First-principles data

Task: estimate the r2SCAN+rVV10 result for KTiNbO5 (space group Pnma).
Answer: E_f -3.02 eV per atom

Q: What does r2SCAN+U give for LiNiCoF₅ (space group C2/c)?
A: The net magnetization is 0.00 μB per atom.